First-principles data

Calculations on the reaction Hf(NO3)4 → HfN4O12* (with its ring open) at a full inhibitor layer of acetylacetone (enol) (bound by Hacac → C5H7O2* + ½ H2; 2.5 per nm²), less one molecule per cell, on bare (0001) face of ruthenium (surface cell area 1.57 nm², p = 10 Pa) with transition-state theory on optB88-vdW//r2SCAN+rVV10 (remark: not checked against measurements; other bonds change too; with estimated vibrations) yield a log10 of the net rate per site in s⁻¹, ignoring competing reactions (150 °C) of 4.1, a log10 of the net rate per site in s⁻¹, ignoring competing reactions (250 °C) of 4.0 and a log10 of the net rate per site in s⁻¹, ignoring competing reactions (350 °C) of 4.0.
Calculations on the reaction C8H18O3P* + H2 → OctPO3H2 + H* at a full inhibitor layer of octylphosphonic acid (bound by OctPO3H2 + OH* → PC8H18O3* + H2O; 0.7 per nm²) on methylated a-SiO2 slab modeling SiOCH, bearing 2.8 Si-CH3 groups and 1.4 OH groups per nm² (surface cell area 1.45 nm², p = 10 Pa) with transition-state theory on HSE06-D3(BJ)//r2SCAN+rVV10 (remark: r2SCAN+rVV10 missed its lab check on layers' densities and losses; crowded by its periodic images; one patch of a glass that a learned potential made; the slab may have a lower form) yield a log10 of the net rate per site in s⁻¹, ignoring competing reactions (150 °C) of -13.9, a log10 of the net rate per site in s⁻¹, ignoring competing reactions (250 °C) of -10.7, a log10 of the net rate per site in s⁻¹, ignoring competing reactions (350 °C) of -8.5 and a log10 of the net rate per site in s⁻¹, ignoring competing reactions (450 °C) of -7.0.
Calculations on the reaction Hf(NMe2)4 → C8H23HfN4* + H* (by C-H scission; Hf(NMe2)4 = tetrakis(dimethylamido)hafnium) at a full inhibitor layer of butyl(dimethylamino)dimethylsilane (bound by SiMe2(nBu)(NMe2) → SiC8H20N* + ½ H2; 1.3 per nm²), less one molecule per cell, on bare (111) face of copper (surface cell area 1.48 nm², p = 10 Pa) with transition-state theory on rev-vdW-DF2//r2SCAN+rVV10 (remark: not checked against measurements; assumes that the H is carried off; no path to this product was searched; with estimated vibrations) yield a log10 of the net rate per site in s⁻¹, ignoring competing reactions (150 °C) of -3.5, a log10 of the net rate per site in s⁻¹, ignoring competing reactions (250 °C) of -3.9 and a log10 of the net rate per site in s⁻¹, ignoring competing reactions (350 °C) of -4.1.
Calculations on the reaction [C5H7O2]* + HfI4 → I* + [C5H7O2]HfI3* at a full inhibitor layer of acetylacetone (enol) (bound by Hacac → C5H7O2* + ½ H2; 2.7 per nm²) on bare (110) face of tungsten (surface cell area 1.48 nm², p = 10 Pa) with transition-state theory on optB88-vdW//r2SCAN+rVV10 (remark: not checked against measurements; the product can fall back, so it assumes a further step that takes 1 s; with estimated vibrations) yield a log10 of the net rate per site in s⁻¹, ignoring competing reactions (150 °C) of -13.4, a log10 of the net rate per site in s⁻¹, ignoring competing reactions (250 °C) of -12.2 and a log10 of the net rate per site in s⁻¹, ignoring competing reactions (350 °C) of -12.5.